Calculated properties

When a sheet of LaI2 (I4/mmm) (3 layers) is calculated with revPBE, the electronic density of states near the Fermi level (within about 0.2 eV) is 0.321 states/eV per atom.
When a two-dimensional (2D) nanosheet of SbTaSe4 (Cm, No. 8) (1 layer thick) is calculated with r2SCAN, the electronic density of states near the Fermi level (within about 0.2 eV) is 0.278 states/eV per atom.
We ran LDA on a Ru3Pt(100) slab (Imm2, No. 44) (film thickness 6.8 Å) and found that its electronic density of states near the Fermi level (within about 0.2 eV) is 1.302 states/eV per atom.
When a thin film exposing the (111) face of zirconium (film thickness ~10 Å) is calculated with RPBE, the electronic density of states near the Fermi level (within about 0.2 eV) is 1.755 states/eV per atom.